Compound; Symmetry; Case; Theory; Remark; Result
tetragonal Cu2 Ni1; #139; -; DFT (PBEsol); -; "density of states within about 0.2 eV of the Fermi energy 0.671 states/eV per atom; average v_F 4.394 10⁵ m/s; polarization-averaged intraband plasma energy 6.281 eV; Drude plasma frequency for light polarized in the basal plane 6.413 eV; c-axis unscreened plasma energy 6.010 eV; (ρλ)_avg over directions 6.729 10⁻¹⁶ Ω m²"
rhombohedral Ge5 S1 Se2 Te2; #160; -; DFT (PBEsol); doubtful; "average nearest-neighbour interatomic distance 2.793 Å; unit-cell parameter c 48.80 Å; ⟨d_NN⟩ (Ge site, 6-fold coordination) 2.830 Å"
cubic Gd3 O1 Sc1; #221; -; PBEsol+SOC; not the ground state; magnetic moment per atom 4.29 Bohr magnetons per atom
monoclinic Cd2 Se1 Te3 Zn2; #8; -; DFT (LDA); doubtful: it includes the strain energy of another functional's geometry; ΔH_f -0.39 eV per atom
orthorhombic Hf1 Ni4 Si4 Ta1; #65; under an applied pressure of 15 GPa; hybrid DFT (HSE06); -; minimum optical phonon frequency ω_min at the Γ point (imaginary modes negative) 112.0 1/cm
Y2HfP3; P-3m1; -; BEEF-vdW; -; "density of states within about 0.2 eV of the Fermi energy 0.260 states/eV per atom; polarization-averaged intraband plasma energy 3.985 eV; Drude plasma frequency for light polarized in the basal plane 4.375 eV; c-axis unscreened plasma energy 3.060 eV; (ρλ)_avg over directions 22.89 10⁻¹⁶ Ω m²; ρλ perpendicular to the c-axis 19.00 10⁻¹⁶ Ω m²"
monoclinic Hf1 O4 Zr1; #7; -; DFT (r2SCAN); -; volume 11.3 Å³ per atom
monoclinic In1 O4 Rb2 Tl1; #10; +1% biaxial strain parallel to (010); r2SCAN+D3(BJ)-ATM; -; "minimum optical phonon frequency ω_min at the Γ point (imaginary modes negative) 71.72 1/cm; mean clamped-ion dielectric constant 4.198; orientationally averaged refractive index in the long-wavelength limit 2.049"